Compound; System; Theory; Remark; Saddle-point energy relative to the isolated reactants [eV]; Activation energy E_a referenced to the adsorbed state [eV]; ΔE_rxn (separated reactants → adsorbed products) [eV]
amorphous HfO2 film surface with an areal OH density of 6.7/nm²; "reaction Hf(NMe2)4 → HfC8H24N4(H)* (in which the surface's O-H bond parts, with what it took from the surface in brackets; Hf(NMe2)4 = tetrakis(dimethylamido)hafnium) at a full inhibitor layer of p-toluidine (bound by toluidine + OH* → C7H8N* + H2O; 4.2 per nm²), less one molecule per cell,, 1.19 nm² supercell"; r2SCAN+rVV10; "not checked against measurements; one patch of a glass that a learned potential made"; -0.28; 0.67; -0.86